Calculated properties

tetragonal intermetallic NbRhCo2 in P4/mmm, copper dopant on a rhodium site, 1 in 8 by HSE06 (remark: doubtful: the cells may differ in a second way, such as a distortion that only some of them made, so their differences needn't come from the stated change) => DOS near EF (about ±0.4 eV) 0.393 states/eV per atom
tetragonal silver tin antimonide (Ag6SnSb) in P4/mmm, cadmium dopant on a tin site, 1 in 4 by r²SCAN (remark: doubtful) => DOS near EF (about ±0.4 eV) 0.286 states/eV per atom
VSnO2 in R-3m by LDA => DOS near EF (about ±0.4 eV) 0.742 states/eV per atom, spin polarization around the Fermi energy 77.70 %, largest on-site spin moment 1.561 Bohr magnetons
L12 NbRu3 in Pm-3m, Co substituting for Nb, 1 in 8 by HSE06 => DOS near EF (about ±0.4 eV) 0.756 states/eV per atom, spin polarization around the Fermi energy -8.39 %, largest on-site spin moment 2.141 Bohr magnetons
CuAl2-type Ta2Ni in I4/mcm, Ru substituting for Ni, 1 in 8 by HISS => DOS near EF (about ±0.4 eV) 0.629 states/eV per atom
MoP in P3m1, Ta substituting for Mo, 1 in 18 by r2SCAN+SOC => DOS near EF (about ±0.4 eV) 0.404 states/eV per atom
monoclinic VOF2 in P2_1/c, arsenic dopant on an oxygen site, 1 in 8 by GGA-PBEsol => DOS near EF (about ±0.4 eV) 0.373 states/eV per atom, spin polarization around the Fermi energy 86.64 %, total spin moment ms of the cell 11 Bohr magnetons, largest on-site spin moment 1.359 Bohr magnetons
Ag7Cu2 in R-3 by LDA (remark: doubtful) => DOS near EF (about ±0.4 eV) 0.244 states/eV per atom
NbRu2Al in Fm-3m, Zr substituting for Nb, 1 in 8 by r²SCAN => DOS near EF (about ±0.4 eV) 0.250 states/eV per atom
Pd20Te7 in R-3, Cd substituting for Pd (site 3 of 4), 1 in 20 by r²SCAN => DOS near EF (about ±0.4 eV) 0.425 states/eV per atom
VPt12Pd3 in P4/mmm, Au substituting for Pt (site 3 of 5), 2.08% Au by r²SCAN => DOS near EF (about ±0.4 eV) 1.285 states/eV per atom
monoclinic HfTaTe2Se2 in P2/m by rev-vdW-DF2 => DOS near EF (about ±0.4 eV) 0.442 states/eV per atom
orthorhombic chromium nickel germanide (CrNiGe) in Cmcm, neutral vacancy on the germanium sublattice, 24-atom cell by GGA-PBEsol => DOS near EF (about ±0.4 eV) 0.605 states/eV per atom, total spin moment ms of the cell 0.000 Bohr magnetons, largest on-site spin moment 2.585 Bohr magnetons
trigonal intermetallic MnRh3Ga2 in P-3m1, neutral manganese on the rhodium site (next to 6 Ga and 2 Mn), 36-atom cell by BEEF-vdW => DOS near EF (about ±0.4 eV) 0.369 states/eV per atom, spin polarization around the Fermi energy 6.59 %, total spin moment ms of the cell 29.74 Bohr magnetons, largest on-site spin moment 3.651 Bohr magnetons
tetragonal V5B2P in I4/mcm, neutral phosphorus on the vanadium site (14-fold site), 32-atom cell by HSE06 => DOS near EF (about ±0.4 eV) 0.312 states/eV per atom
tetragonal calcium nickel gallium silicide (Ca2Ni3GaSi4) in P-4m2 by r2SCAN+SOC => DOS near EF (about ±0.4 eV) 0.382 states/eV per atom
Ba2Nb5O9 in P4/mmm, Sc substituting for Nb (5-fold site), 1 in 10 by HSE06 => DOS near EF (about ±0.4 eV) 0.155 states/eV per atom
tetragonal yttrium iron gallium carbide (YFe2Ga2C) in P4/mmm, neutral carbon on the gallium site, 24-atom cell by GGA-PBEsol (remark: doubtful: the cell isn't fully relaxed) => DOS near EF (about ±0.4 eV) 0.681 states/eV per atom, spin polarization around the Fermi energy 13.38 %, total spin moment ms of the cell 2.156 Bohr magnetons, largest on-site spin moment 0.575 Bohr magnetons
A15 Nb3Ge, iridium dopant on a germanium site, 6.25% Ir by HSE06 => DOS near EF (about ±0.4 eV) 0.770 states/eV per atom
TiCoGe in P31m, Ru substituting for Ge (next to 3 Co and 6 Ti), 1 in 9 by r²SCAN => DOS near EF (about ±0.4 eV) 0.550 states/eV per atom, spin polarization around the Fermi energy 2.87 %
orthorhombic Ta2Nb4CN5 in Pmm2, hafnium dopant on a tantalum site (next to 6 N), 1 in 8 by r²SCAN => DOS near EF (about ±0.4 eV) 0.338 states/eV per atom
monoclinic cobalt nickel germanide (Co3NiGe8) in C2, neutral vacancy on the cobalt sublattice (site 3 of 3), 36-atom cell by r²SCAN => DOS near EF (about ±0.4 eV) 0.328 states/eV per atom
hexagonal intermetallic Ta2IrAl3 in P6_3/mmc, neutral vacancy on the iridium sublattice, 36-atom cell by r²SCAN => DOS near EF (about ±0.4 eV) 0.530 states/eV per atom
4H-NbSe2 in P-6m2, Cd substituting for Nb (site 3 of 3), 1 in 12 by BEEF-vdW => DOS near EF (about ±0.4 eV) 0.711 states/eV per atom